DFT-HSE06 predicts that P replacing S (site 2 of 3) in Cr₅S₈ (C2/m, No. 12) (1 of 16 replaced) (remark: not the ground state) has an electronic DOS in a window of about ±0.4 eV centered on the Fermi energy of 0.117 states/eV per atom, a spin polarization around the Fermi energy of 64.39 %, a total spin magnetic moment of the cell of 27.01 μ_B and a maximum site-projected spin moment of 3.018 μ_B.
r2SCAN+D3(BJ)-ATM+SOC gives the (111) surface plane of In₂Mg₆N (Fm3̄m, No. 225) (10.2 Å slab) a work function of 3.84 eV.
TASK gives δ′-niobium mononitride an electronic DOS in a window of about ±0.4 eV centered on the Fermi energy of 0.177 states/eV per atom.
DFT-PBEsol predicts that Ga12Te5SeS4 (P2/m) has a volume of 21.3 A^3/atom.
HSEsol gives Mn replacing Sb in YLaSbTe (R3m, No. 160) (1 of 7 replaced) an electronic DOS in a window of about ±0.4 eV centered on the Fermi energy of 0.394 states/eV per atom.
HISS gives Sn₃AuPd₄Ba₂ (P4̄m2, No. 115) an electronic DOS in a window of about ±0.4 eV centered on the Fermi energy of 0.420 states/eV per atom.
DFT-HSE06 gives the (001) surface plane of PdZrGe (Pnma, No. 62) (11.5 Å slab) a computed Eg of 0.00 eV.
DFT-PBEsol gives the (010) surface plane of ordered LaGa₀.₅Al₂.₅ (Amm2, No. 38) (6.6 Å slab) an electronic DOS in a window of about ±0.2 eV centered on the Fermi energy of 0.796 states/eV per atom.